Task: estimate the r2SCAN+rVV10 result for one CH4 molecule on free-standing monolayer h-BN with a 13-atom hole of the three rings about one B, singly H-terminated at all 9 rim atoms.
Answer: zero-point vibrational energy (ZPVE) correction at the penetration transition state, referenced to the free gas 0.028 eV